HISS run on one Cl atom replacing one O atom in amorphous In-Ga oxide (In:Ga atomic ratio 1:1), in place of an O atom that had two Ga neighbors at 1.84 and 1.86 Å and one In neighbor at 2.08 Å (remark: a learned potential made the glass; not checked against measurements; one site in one model; the ion has left its site, so it's more like an interstitial near a neutral vacancy; includes a lasting rearrangement of the glass) finished: transition level below conduction band (+1/-1) = -0.87 eV
r2SCAN with semicore states run on amorphous In-Zn-O with In:Zn = 1:1, O atom (bonded to 2 In and 2 Zn at 1.92 to 2.13 Å), defect-free, melt-quenched sample 2 (remark: such values missed their lab check; a learned potential made the glass) finished: quadrupole coupling C_Q of ¹⁷O = 1.48 MHz
LAK with a full core hole on r2SCAN geometries run on a-InGaZnO4 (cooling rate 270 K/ps), O atom (neighbours Zn at 2.00 Å (which has 4 O), Ga at 2.00 Å (5 O), In at 2.12 Å (6 O), Zn at 2.22 Å (4 O)), defect-free, quenched sample 4, rearranged to a lower-energy structure, broadened by 1 eV, energy axis aligned to the experimental ZnO peak (remark: such values missed their lab check; a learned potential made the glass) finished: onset of the O K-edge absorption (where the cross-section reaches 0.25 Mb) = 531.63 eV, centroid of the O K-edge absorption (over 528 to 548 eV) = 538.34 eV, peak energy of the O K-edge absorption (1st of 3 peaks) = 534.6 eV, peak energy of the O K-edge absorption (2nd of 3 peaks) = 538.0 eV, peak energy of the O K-edge absorption (3rd of 3 peaks) = 539.5 eV
DD-r2SCAN run on diamond-cubic Ge in Fd-3m, Hg_Ge defect, total spin moment of 1 μB in the -1 charge state and 0 μB in the -2 charge state (remark: such values missed their lab check) finished: vertical emission energy if radiative (electron capture at charge -1) = 0.34 eV, vertical photoionization energy (electron release from charge -2) = 0.42 eV, vertical emission energy if radiative (hole capture at charge -2) = 0.29 eV, vertical photoionization energy (hole release from charge -1) = 0.37 eV
r²SCAN run on amorphous In-Zn-O with In:Zn = 1:5, Zn atom (neighbours O at 1.95, 1.99 and 2.01 Å; H at 1.63 Å; nearest metal Zn at 2.81 Å; 1.63 Å from the defect) at an O vacancy holding one H (charge -1; as H on metal; the missing O was bonded to 4 Zn; nearest metals Zn at 1.8 Å, Zn at 1.9 Å, Zn at 2.2 Å, Zn at 2.8 Å and Zn at 3.4 Å) (remark: such values missed their lab check; a learned potential made the glass; it may ionize in a larger cell; metals trap two of the electrons, and in HSE06 such forms are almost never as stable as charge +1) finished: quadrupole coupling C_Q of ⁶⁷Zn = -14.1 MHz, field-gradient asymmetry η = 0.45
r²SCAN run on polar orthorhombic (Pca21) ZrO2 with Gd on 3.12% of the cation sites and Ta on 3.12% of the cation sites, stress-free, one quasi-random Zr30GdTaO64 cell, uniform polarization reversal with the polar and spacer layers swapping roles (remark: not checked against measurements) finished: energy of the reversed state relative to the start, with the dopants left in place = 0.2 meV per formula unit, spontaneous polarization (half the charge switched along c) = 51.1 μC/cm²
ωB97M-V//ωB97X-D3(BJ) run on the gas-phase ion-pair formation e⁻ + MeCHO → CH3CO⁺ + H⁻ + e⁻, parent molecule: acetaldehyde (remark: not checked against measurements) finished: thermochemical threshold energy at 0 K = 9.91 eV
r2SCAN+rVV10 run on alpha-cristobalite SiO2 (101) surface carrying 4.9 × 10¹⁴ single silanols/cm², loss peak (mostly the O-H stretch of weakly hydrogen-bonded OH bonded to Si) in the infrared difference spectrum (after less before, reacting groups only, field normal to the surface, 20 cm-1 line width) of the step Mo(CO)6 → Mo(CO)5* + CO, 1.6 nm² supercell (remark: not checked against measurements; the product may have lower forms) finished: infrared intensity lost (per cell, as that of one line of the same height) = 25 km/mol